crystal, space group, case, experiment, method, remark, result
Ti3CN2, C2/m, -, -, DFT-LDA, -, D(E) averaged from about 0.4 eV below to about 0.4 eV above E_F 0.358 states/eV per atom
Ta2V3Si, P6_3/mmc, -, -, DFT-LDA, -, D(E) averaged from about 0.4 eV below to about 0.4 eV above E_F 0.972 states/eV per atom
TiV4Si3, I4/mcm, -1.5% biaxial strain in the (001) plane, -, DFT-LDA, "doubtful: the average over energy may be far from the value at the Fermi level itself, and can even change the other way", D(E) averaged from about 0.4 eV below to about 0.4 eV above E_F 0.864 states/eV per atom
SbB2As3, P-6m2, under biaxial strain of +2% in the (0001) plane, -, PBE+D3(BJ), -, D(E) averaged from about 0.4 eV below to about 0.4 eV above E_F 0.147 states/eV per atom; elastic strain energy 14.05 meV/atom; average of the two in-plane principal stresses (tension taken as positive) 5.278 GPa
MnCoPt2, Pmmm, -, -, DFT-LDA, -, D(E) averaged from about 0.4 eV below to about 0.4 eV above E_F 1.115 states/eV per atom; largest local spin magnetic moment μ_spin 3.034 Bohr magnetons
ordered Si2.5Ge0.5P4, Pm, -, -, DFT (PBEsol), -, D(E) averaged from about 0.4 eV below to about 0.4 eV above E_F 0.140 states/eV per atom
Ge2Si5C5, P3m1, 0.5 GPa, -, DFT-LDA, -, D(E) averaged from about 0.4 eV below to about 0.4 eV above E_F 0.207 states/eV per atom
WMo2N3, P-6m2, under biaxial strain of -1% in the (11-20) plane, -, r2SCAN meta-GGA, -, D(E) averaged from about 0.4 eV below to about 0.4 eV above E_F 0.436 states/eV per atom; elastic strain energy 5.088 meV/atom; average of the two in-plane principal stresses (tension taken as positive) -8.066 GPa
super-Cmcm indium antimonide, -, -, -, LAK, -, D(E) averaged from about 0.4 eV below to about 0.4 eV above E_F 0.312 states/eV per atom
Ta5MoN6, P-31m, -, -, DFT (PBEsol), -, D(E) averaged from about 0.4 eV below to about 0.4 eV above E_F 0.304 states/eV per atom
tellurium (Te), C2/m, -, "Te (P3121): Young's modulus = 41 GPa; Te (hexagonal, P3121): Poisson's ratio = 0.33, longitudinal speed of sound = 2610 m/s, or 2.61 km/s (293 K); Te (trigonal, P3121): shear modulus = 16 GPa", DFT-LDA, -, D(E) averaged from about 0.4 eV below to about 0.4 eV above E_F 0.540 states/eV per atom; G_VRH 10.99 GPa; Hill-averaged Young's modulus 31.03 GPa; energy per atom referenced to the P3121 structure 14.04 meV/atom; Poisson's ratio (Voigt–Reuss–Hill average) 0.412; longitudinal wave velocity of the polycrystalline aggregate 3.295 km/s
AuAg8In2Sb, Amm2, under biaxial strain of +1.6% in the (001) plane, -, DFT (PBEsol), -, D(E) averaged from about 0.4 eV below to about 0.4 eV above E_F 0.314 states/eV per atom; elastic strain energy 3.383 meV/atom; average of the two in-plane principal stresses (tension taken as positive) 1.878 GPa
TaW3S2Se6, Pm, "+1.5% [001] uniaxial strain, lateral dimensions fixed", -, DFT-LDA, -, D(E) averaged from about 0.4 eV below to about 0.4 eV above E_F 0.261 states/eV per atom; elastic strain energy 1.006 meV/atom; σ_uniaxial (tensile > 0) 1.060 GPa
CrMnV2O7, C2, -, -, r2SCAN meta-GGA, -, D(E) averaged from about 0.4 eV below to about 0.4 eV above E_F 0.208 states/eV per atom; spin polarization near the Fermi level 99.88 %; largest local spin magnetic moment μ_spin 4.283 Bohr magnetons
Li6CoCl8 Suzuki phase, -, -, -, DFT-LDA, "doubtful: the average over energy may be far from the value at the Fermi level itself, and can even change the other way", D(E) averaged from about 0.4 eV below to about 0.4 eV above E_F 0.270 states/eV per atom; spin polarization near the Fermi level -86.81 %
WTa3Se4Te4, P3m1, -, -, rVV10, doubtful, D(E) averaged from about 0.4 eV below to about 0.4 eV above E_F 0.599 states/eV per atom
TaSiC2, Pm, -, -, r2SCAN meta-GGA, -, D(E) averaged from about 0.4 eV below to about 0.4 eV above E_F 0.244 states/eV per atom
TaMo3S7Te, Cm, under biaxial strain of -1% in the (100) plane, -, r2SCAN+D3(BJ), doubtful, D(E) averaged from about 0.4 eV below to about 0.4 eV above E_F 0.245 states/eV per atom
AuCu3O8, Amm2, -, -, DFT (PBE), -, D(E) averaged from about 0.4 eV below to about 0.4 eV above E_F 0.508 states/eV per atom
Pt8GeSi7, Pm, +3% biaxial strain in the (100) plane, -, DFT-LDA, -, D(E) averaged from about 0.4 eV below to about 0.4 eV above E_F 0.291 states/eV per atom
ReMo3S4Te4, P3m1, -, -, r2SCAN meta-GGA, -, D(E) averaged from about 0.4 eV below to about 0.4 eV above E_F 0.268 states/eV per atom
Si6O, P-31c, -, -, DFT (PBEsol), -, D(E) averaged from about 0.4 eV below to about 0.4 eV above E_F 0.345 states/eV per atom
NbTi3O8, C2/m, -, -, revPBE, doubtful, D(E) averaged from about 0.4 eV below to about 0.4 eV above E_F 0.363 states/eV per atom
Y5Si3C, P63/mcm, -, -, DFT-LDA, "doubtful: the average over energy may be far from the value at the Fermi level itself, and can even change the other way", D(E) averaged from about 0.4 eV below to about 0.4 eV above E_F 0.591 states/eV per atom
ordered HfW0.5Mo1.5N3, P3m1, -, -, TPSS, -, D(E) averaged from about 0.4 eV below to about 0.4 eV above E_F 0.398 states/eV per atom
bismuth-IV, -, -, -, PBE+D4, -, D(E) averaged from about 0.4 eV below to about 0.4 eV above E_F 0.527 states/eV per atom
InB5N6, P3m1, -, -, r2SCAN+D3(BJ)-ATM+SOC, -, D(E) averaged from about 0.4 eV below to about 0.4 eV above E_F 0.132 states/eV per atom
W2MoS9, Cmmm, 2 GPa, -, GFN1-xTB (tight binding), -, D(E) averaged from about 0.4 eV below to about 0.4 eV above E_F 0.488 states/eV per atom
PtNi3Si4, Pm, under biaxial strain of -2.4% in the (001) plane, -, PW91, -, D(E) averaged from about 0.4 eV below to about 0.4 eV above E_F 0.300 states/eV per atom
W3VS8, Pmm2, -, -, r2SCAN meta-GGA, -, D(E) averaged from about 0.4 eV below to about 0.4 eV above E_F 0.221 states/eV per atom
Ru5Rh, P-3m1, under biaxial strain of -2.4% in the (0001) plane, -, DFT (PBEsol), -, D(E) averaged from about 0.4 eV below to about 0.4 eV above E_F 0.908 states/eV per atom
Zr4Al2CN, P-31m, -, -, DFT (PBE), -, D(E) averaged from about 0.4 eV below to about 0.4 eV above E_F 0.359 states/eV per atom